crystal & theory & result \\
\hline
TiGa$_{3}$(112) covered by TiAl$_{3}$(112) & r²SCAN+rVV10 & work of separation 3.45 J/m²; shortest distance across 2.65 Å; contact potential 0.0902 eV \\
AlAs(100) covered by Zr$_{3}$Te(100), lattice match 2 & r²SCAN+rVV10 & shortest distance across 2.59 Å; interface dipole -2.66 eV \\